{"compound": "(11-24)-twin boundary in WC-prototype TaN", "method": "DFT (PBEsol)", "remark": "not checked against measurements", "GB energy [J m-2]": 2.702}
{"compound": "[1-10](112) symmetrical tilt boundary in rutile-type SnO2", "method": "DFT (PBEsol)", "remark": "not checked against measurements", "GB energy [J m-2]": 1.336}
{"compound": "the Σ5 (310)[001] symmetric tilt grain boundary in diamond-cubic Si", "method": "DFT (PBEsol)", "remark": "not checked against measurements", "GB energy [J m-2]": 0.319}
{"compound": "Σ21 (4-21)[11-2] symmetric tilt grain boundary in CsCl-type RhAl", "method": "RPBE", "remark": "not checked against measurements", "GB energy [J m-2]": 1.442}
{"compound": "twin boundary on (43-73) in hcp Ru", "method": "DFT (PBEsol)", "remark": "the same calculation in r2SCAN missed its lab check; a lower structure may exist; may depend on the cell's size", "GB energy [J m-2]": 2.139}
{"compound": "(112)-twin boundary in MnP-prototype NiSi", "method": "RPBE", "remark": "not checked against measurements", "GB energy [J m-2]": 0.780}
{"compound": "the Σ3 (112)[1-10] symmetric tilt grain boundary in CsCl-type NiAl", "method": "DFT (PBEsol)", "remark": "not checked against measurements", "GB energy [J m-2]": 0.405}
{"compound": "asymmetric 56° (-1 1 -10)/(1 0 1) interface in a bicrystal of C11b WSi2", "method": "RPBE", "remark": "not checked against measurements; a lower structure may exist", "GB energy [J m-2]": 2.18}
{"compound": "(211) twin boundary in rutile TiO2", "method": "DFT (PBEsol)", "remark": "not checked against measurements; may depend on the cell's size", "GB energy [J m-2]": 0.601}
{"compound": "twin boundary on (21-31) in hcp Hf", "method": "r2SCAN meta-GGA", "remark": "this method missed its lab check; may depend on the cell's size; the boundary is a wide layer", "GB energy [J m-2]": 0.892, "ΔV/A [Å]": 0.07}
{"compound": "Σ15 (5-12)[11-2] symmetric tilt grain boundary in diamond-cubic C", "method": "DFT (PBEsol)", "remark": "not checked against measurements; a lower structure may exist", "GB energy [J m-2]": 4.355}
{"compound": "the Σ3 (10-10) twin boundary in corundum Al2O3", "method": "r2SCAN meta-GGA", "remark": "not checked against measurements", "GB energy [J m-2]": 0.285, "ΔV/A [Å]": 0.04}
{"compound": "asymmetric 61.9° grain boundary (1 -5 5)/(-7 -1 1) (Σ17) in bcc Nb", "method": "DFT (PBEsol)", "remark": "not checked against measurements; may depend on the cell's size", "GB energy [J m-2]": 1.13}
{"compound": "FCC Al grain boundary (Σ17, symmetric tilt, rotation axis [1-10], boundary plane (223))", "method": "DFT (PBEsol)", "remark": "the same calculation in r2SCAN missed its lab check", "GB energy [J m-2]": 0.440}
{"compound": "Σ31 (7-32)[11-2] symmetric tilt grain boundary in rock-salt TiN", "method": "DFT (PBEsol)", "remark": "not checked against measurements", "GB energy [J m-2]": 2.829}
{"compound": "(22-41)-twin boundary in WC-prototype MoP", "method": "DFT (PBEsol)", "remark": "not checked against measurements", "GB energy [J m-2]": 1.928}
{"compound": "asymmetric 48.9° grain boundary (1 -4 0)/(-10 -2 7) (Σ51) in fcc Cu", "method": "r2SCAN meta-GGA", "remark": "not checked against measurements", "GB energy [J m-2]": 0.99}
{"compound": "Σ37 (743)[-111] symmetric tilt grain boundary in fcc Rh", "method": "DFT (PBEsol)", "remark": "the same calculation in r2SCAN missed its lab check", "GB energy [J m-2]": 1.536}
{"compound": "Σ5 (001) twist grain boundary in rock-salt HfN", "method": "r2SCAN meta-GGA", "remark": "not checked against measurements", "GB energy [J m-2]": 2.054, "ΔV/A [Å]": 0.58}
{"compound": "Σ5(210)[001] symmetric tilt GB in fcc Ag", "method": "r2SCAN meta-GGA", "remark": "this method missed its lab check", "GB energy [J m-2]": 0.581, "ΔV/A [Å]": 0.32}
{"compound": "Σ3 (112)[1-10] symmetric tilt grain boundary in rock-salt TaC", "method": "RPBE", "remark": "not checked against measurements", "GB energy [J m-2]": 2.005}
{"compound": "the (30-34)[1-210] symmetric tilt grain boundary in hcp Os", "method": "DFT (PBEsol)", "remark": "the same calculation in r2SCAN missed its lab check", "GB energy [J m-2]": 2.426}
{"compound": "Σ3 [1-10] tilt ATGB in fcc Ir with (33-1) and (1 1 13) terminating planes", "method": "RPBE", "remark": "the same calculation in r2SCAN missed its lab check", "GB energy [J m-2]": 1.203}
{"compound": "asymmetric 90° grain boundary (0 0 -1)/(2 -1 0) in D022 Al3Ti", "method": "DFT (PBEsol)", "remark": "not checked against measurements", "GB energy [J m-2]": 1.42}
{"compound": "Ge (diamond cubic) Σ17[1-10](223) STGB", "method": "r2SCAN meta-GGA", "remark": "not checked against measurements; a lower structure may exist; may depend on the cell's size", "GB energy [J m-2]": 0.426, "ΔV/A [Å]": 0.24}
{"compound": "asymmetric 40.5° grain boundary (5 -14 3)/(-5 -13 6) (Σ23) in CsCl-type ScAl", "method": "RPBE", "remark": "not checked against measurements; may depend on the cell's size", "GB energy [J m-2]": 0.6}
{"compound": "Σ3 (771)//(113) asymmetric [1-10] tilt boundary of a rock-salt MgO bicrystal", "method": "HSE06 hybrid DFT", "remark": "not checked against measurements", "GB energy [J m-2]": 1.867}
{"compound": "Σ33 (714)[11-2] symmetric tilt grain boundary in bcc Mo", "method": "r2SCAN meta-GGA", "remark": "this method missed its lab check", "GB energy [J m-2]": 2.231, "ΔV/A [Å]": 0.30}
{"compound": "Σ11 (332)[1-10] symmetric tilt grain boundary in rock-salt ZrN", "method": "r2SCAN meta-GGA", "remark": "not checked against measurements; a lower structure may exist", "GB energy [J m-2]": 1.956, "ΔV/A [Å]": 0.56}
{"compound": "twin boundary on (120) in the C54 phase of TiSi2", "system": "with a the shortest axis and c the longest", "method": "RPBE", "remark": "not checked against measurements; a lower structure may exist", "GB energy [J m-2]": 1.135}
{"compound": "(-301) TB in β-Ga2O3", "method": "HSE06 hybrid DFT", "remark": "not checked against measurements", "GB energy [J m-2]": 1.044}
{"compound": "(11-25)[1-100] STGB in hcp Re", "method": "DFT (PBEsol)", "remark": "the same calculation in r2SCAN missed its lab check", "GB energy [J m-2]": 2.043}